First-principles data

## CuAu-I ordered In0.5Ga0.5As, point defect Re(Ga), In and Ga in alternate (001) planes (the real alloy is mostly random), charge 0, atom: As with 1 Re at 2.40 Å, 1 Ga at 2.51 Å and 2 In at 2.65 Å, 2.4 Å from the defect
DFT (r2SCAN) results
ground-state partial charge on arsenic from Bader analysis: -0.58 e
Δq_Bader(As) relative to the pristine bulk: 0.11 e

## As1 Ga1, Zn(Ga)-Te(As) pair, charge state 0
DFT (r2SCAN) results
q_Bader(As) averaged over 3 atoms 3.0 Å from the defect center: -0.68 e
q_Bader(Ga) averaged over 3 atoms 3.4 Å from the defect center: 0.65 e
q_Bader(Ga) averaged over 5 atoms 4.2 Å from the defect center: 0.67 e
q_Bader(Ga) averaged over 3 atoms 5.0 Å from the defect center: 0.67 e